Formula & Case & Method & Remark & Ionisation energy (mean of both faces) [eV] & Electron affinity (mean of both faces) [eV] & Theoretical band gap (counting any surface states) [eV] \\
\hline
slab model of the orthorhombic Pca21 HfO$_{2}$ (100) surface (free-standing, 6 cation layers) & spontaneous polarization along c, 1×2 cell, bare surfaces, 1 Hf replaced by Zr per 51 Å² cell, dopants at the slab centre & r2SCAN+rVV10 & not checked against measurements; the k-mesh can miss a band edge & 7.66 & 3.38 & 4.3 \\